Computed values

With MACE-MPA-0 (machine-learned potential), we obtain for gamma-MoC in P-6m2 (+2% uniaxial strain along [1-100], other dimensions held) a strain energy per atom of 6.687 meV/atom and a uniaxial stress σ (positive in tension) of 10.33 GPa. With DFT-PBEsol, we obtain for SrPdBr6 in R-3 (+2% uniaxial strain along [1-100], other dimensions held) a strain energy per atom of 1.078 meV/atom and a uniaxial stress σ (positive in tension) of 0.684 GPa. With MACE-MPA-0 (machine-learned potential), we obtain for PbGe3SSe3 in Cm (-2.25% axial strain in the [010] direction) a strain energy per atom of 1.483 meV/atom and a uniaxial stress σ (positive in tension) of -0.837 GPa. With DFT-PBEsol, we obtain for 4H-ZnS in P63mc (+2% uniaxial strain along [0001], other dimensions held) a strain energy per atom of 3.124 meV/atom and a uniaxial stress σ (positive in tension) of 2.827 GPa. With PET-OMAD-S (machine-learned potential), we obtain for Y6As2Sb3Bi in C2/m (-0.5% biaxial strain in the (001) plane) a strain energy per atom of 0.456 meV/atom and an average in-plane stress (σ_xx + σ_yy)/2 (tensile > 0) of -0.548 GPa. Calculations on MgCdZnHgTe4 in Pmm2 (+2% uniaxial strain along [010], other dimensions held) with PET-MAD-S 1.6 (machine-learned potential) yield a strain energy per atom of 2.558 meV/atom and a uniaxial stress σ (positive in tension) of 1.217 GPa. With DFT-r2SCAN, we obtain for BaCaTi2O6 in Pmm2 (-2.4% equibiaxial strain in (100)) a strain energy per atom of 11.44 meV/atom and an average in-plane stress (σ_xx + σ_yy)/2 (tensile > 0) of -6.800 GPa. Calculations on W2Mo2Ni in P1 (+1.5% equibiaxial strain in (001), other strain components zero) with PET-OMat-S (machine-learned potential) yield a strain energy per atom of 10.53 meV/atom and an average in-plane stress (σ_xx + σ_yy)/2 (tensile > 0) of 7.200 GPa.